Computed values

Task: estimate the DFT (PBEsol) result for the (110) surface of BaSnNb2O8 (C2/m) (10.0 Å film).
Answer: surface energy 0.69 J/m2

Task: estimate the MACE-MPA-0 (machine-learned potential) result for the ZnAlAsSe (11-20) surface (R3m) (4.0 Å thick film).
Answer: surface energy 0.44 J/m2

Task: estimate the DFT (PBEsol) result for the intermetallic Pd4NiIn5 (110) surface (P4/mmm) (9.1 Å thick film).
Answer: surface energy 0.96 J/m2

Q: What does r2SCAN meta-GGA give for the intermetallic Hf4CuGa (101) surface (P4/mcc) (8.1 Å thick film)?
A: The surface energy is 1.91 J/m2.

Task: estimate the PET-OMAD-S (machine-learned potential) result for the intermetallic Ag3CuIn (100) surface (Pnma) (7.0 Å thick film).
Answer: surface energy 1.21 J/m2

Task: estimate the HSE06 hybrid DFT result for the beta-MoB (100) surface (Cmcm) (4.7 Å thick film) (remark: doubtful: it includes the strain energy of another functional's geometry).
Answer: surface energy 4.12 J/m2

Q: What does mBEEF give for a (100)-oriented surface of strontium palladium phosphide (SrPd2P4) (I4/mmm) (6.9 Å thick film) (remark: doubtful: it includes the strain energy of another functional's geometry)?
A: The surface energy is 0.44 J/m2.

Q: What does DFT (PBEsol) give for the (100) surface of Pd2Cu2InSn (I4mm) (7.5 Å film)?
A: The surface energy is 1.23 J/m2.

Q: What does PET-OMAD-S (machine-learned potential) give for the intermetallic SrZn2Sn2 (010) surface (P2_1/m) (6.8 Å thick film)?
A: The surface energy is 0.63 J/m2.

Task: estimate the r2SCAN meta-GGA result for the L12 MnNi3 (311) surface (4.2 Å thick film).
Answer: surface energy 2.49 J/m2

Q: What does r2SCAN meta-GGA give for a (11-20)-oriented surface of francium rhodium fluoride (FrRhF6) (R-3) (8.0 Å thick film)?
A: The surface energy is 0.09 J/m2.

Task: estimate the r2SCAN+SOC result for the (010) surface of Cd4ZnSe2Te3 (Imm2) (8.8 Å film) (remark: doubtful: it includes the strain energy of another functional's geometry).
Answer: surface energy 0.30 J/m2